{"formula": "Y2PdAg", "sg": "Fm-3m", "xc": "PET-OMAD-S (machine-learned potential)", "energy of formation [eV per atom]": -0.60}
{"formula": "In2SnO5", "sg": "Cmcm", "case": "Pb substituting for In, 1 in 8", "xc": "SOGGA11", "calculated widest gap near the Fermi level [eV]": 1.520, "calculated gap between filled and empty levels [eV]": 0.000}
{"formula": "ordered In0.75Al0.25Sb", "sg": "Pm", "xc": "GW (G₀W₀@r2SCAN)", "calculated widest gap near the Fermi level [eV]": 0.615, "calculated gap between filled and empty levels [eV]": 0.615}
{"formula": "Cd3HgS2Te2", "sg": "Amm2", "case": "point defect In_Cd (site 1 of 2), sublattice concentration 1/12", "xc": "r²SCAN", "lattice constant a [Å]": 4.435, "lattice constant b [Å]": 8.864, "lattice constant c [Å]": 12.40, "mean distance from the doped site to its 4 nearest neighbours [Å]": 2.696, "change in volume per atom [%]": 0.989}
{"formula": "Sc3PtNi2", "sg": "P4/mmm", "xc": "BEEF-vdW", "remark": "doubtful: it includes the strain energy of another functional's geometry", "energy of formation [eV per atom]": -0.74}
{"formula": "Al2Ga2PAs2Sb", "sg": "P1", "xc": "HSE06", "volume [Å³ per atom]": 23.6}
{"formula": "ordered Hf3In0.75Ga0.25", "sg": "P4/mmm", "case": "point defect Ti_Hf (site 1 of 5), sublattice concentration 1/24", "xc": "r2SCAN+SOC", "density of states within about 0.4 eV of the Fermi level [states/eV per atom]": 0.820}
{"formula": "Ba2SrMg", "sg": "P4/mmm", "xc": "MS0", "remark": "doubtful: it includes the strain energy of another functional's geometry", "energy of formation [eV per atom]": -0.03}
{"formula": "TiCoAl", "sg": "P63/mmc", "case": "(10-10) surface, 3.6 Å film", "xc": "HSE06", "calculated band gap [eV]": 0.00}
{"formula": "VCu", "sg": "Pmma", "xc": "r²SCAN", "calculated band gap [eV]": 0.00}
{"formula": "SnGe11", "sg": "R3", "case": "point defect Ge_Sn[0], periodic cell with 48 atoms", "xc": "PBEsol", "density of states within about 0.4 eV of the Fermi level [states/eV per atom]": 0.077}
{"formula": "Ti2InS (11-20)", "sg": "R3m", "case": "6.7 Å slab", "xc": "PBEsol", "density of states within about 0.2 eV of the Fermi level [states/eV per atom]": 1.047}
{"formula": "Ba2Sn3O8 (110)", "sg": "C2/m", "case": "17.1 Å slab", "xc": "r²SCAN", "calculated band gap [eV]": 2.55}
{"formula": "Ag4Cd2Ge2SeSTe6", "sg": "Pm", "xc": "r²SCAN", "mean distance from Se to its 4 nearest neighbours [Å]": 2.632, "mean distance from S to its 4 nearest neighbours [Å]": 2.514}
{"formula": "Sc4RuCu2Zn", "sg": "R-3m", "case": "point defect V_Ru[0], 32-atom cell, μi = μi(pure element)", "xc": "r²SCAN", "defect formation energy [eV]": 2.03}
{"formula": "AuCu2Zn", "case": "thin (110)-oriented layer, approximately 9 Å in thickness, {101}-oriented in the parent tetragonal frame, silver in place of the outermost gold", "xc": "PBEsol", "remark": "doubtful", "density of states within about 0.2 eV of the Fermi level [states/eV per atom]": 0.312}
{"formula": "HfNbSe2Te2", "sg": "Cm", "xc": "HSE06+D3(BJ)", "remark": "doubtful: the average over energy may be far from the value at the Fermi level itself, and can even change the other way", "density of states within about 0.4 eV of the Fermi level [states/eV per atom]": 0.406}
{"formula": "RbSe", "sg": "P31m", "case": "point defect Bi_Se (site 2 of 2), sublattice concentration 1/18", "xc": "r²SCAN", "lattice constant a [Å]": 9.406, "lattice constant c [Å]": 6.288, "mean distance from the doped site to its nearest neighbour [Å]": 2.688, "change in volume per atom [%]": 1.896}
{"formula": "CaPt3Si", "sg": "I4mm", "xc": "PBEsol", "density of states within about 0.4 eV of the Fermi level [states/eV per atom]": 0.304}
{"formula": "TiSn4Se10", "sg": "P-3m1", "case": "point defect H_i[0], periodic cell with 45 atoms", "xc": "r2SCAN+rVV10", "calculated gap between filled and empty levels [eV]": 0.000}
{"formula": "MgTiIrGa", "sg": "F-43m", "case": "point defect Nb_Ti, sublattice concentration 1/16", "xc": "HSE06", "remark": "doubtful: it includes the strain energy of another functional's geometry", "substitution energy [eV]": 1.76}
{"formula": "CaYCu2Ga4 (110)", "sg": "Amm2", "case": "8.9 Å slab", "xc": "HSEsol", "remark": "doubtful", "density of states within about 0.2 eV of the Fermi level [states/eV per atom]": 0.285}
{"formula": "Cs2VF4", "sg": "I4/mmm", "xc": "PBEsol+DMFT", "remark": "not the ground state", "largest lasting moment of a d shell in the paramagnet [μB]": 2.971, "largest instantaneous moment of a d shell [μB]": 3.005}
{"formula": "Ca2Ag", "case": "thin (10-10)-oriented layer, approx. thickness 7 Å, La instead of the outermost Ca", "xc": "PBEsol", "work function [eV]": 2.86}
{"formula": "MgFePO5", "sg": "P1", "case": "point defect V_Fe[0], 32-atom cell, μi = μi(pure element)", "xc": "LDA", "remark": "doubtful: it includes the strain energy of another functional's geometry", "defect formation energy [eV]": 4.00}
{"formula": "Sr4BiBr5", "sg": "C2/m", "case": "point defect V_Br[0] (site 2 of 3), 30-atom cell, μi = μi(pure element)", "xc": "HSE06", "remark": "doubtful: it includes the strain energy of another functional's geometry", "defect formation energy [eV]": 4.29}
{"formula": "Ni (10-11)", "sg": "R-3m", "case": "10.5 Å slab", "xc": "PBEsol", "mean distance to the nearest neighbour [Å]": 2.412, "distance between the film's outermost nuclei [Å]": 9.086, "shortest distance between two atoms [Å]": 2.372}
{"formula": "Mg2Hf2Pt3", "sg": "R3m", "case": "point defect Hf_Mg[0] (13-fold site), periodic cell with 28 atoms", "xc": "HSE06", "calculated gap between filled and empty levels [eV]": 0.000}
{"formula": "NaSnF2Br (010)", "sg": "P21/m", "case": "8.1 Å slab", "xc": "HSE06", "remark": "doubtful: it includes the strain energy of another functional's geometry", "surface energy [J/m²]": 0.15}
{"formula": "Sr4RhAg", "case": "(010) film, about 14 Å thick (on the ordered crystal's own axes), with Ca for the outermost Sr", "xc": "vdW-DF-C09", "density of states within about 0.2 eV of the Fermi level [states/eV per atom]": 0.603}
{"formula": "Ta2W2SSe7", "sg": "Pm", "xc": "rev-vdW-DF2", "density of states within about 0.4 eV of the Fermi level [states/eV per atom]": 0.485}
{"formula": "Zr3Nb2Ge3", "sg": "P63/mcm", "case": "point defect V_Nb[0], 32-atom cell, μi = μi(pure element)", "xc": "optB88-vdW", "remark": "doubtful: it includes the strain energy of another functional's geometry", "defect formation energy [eV]": 1.66}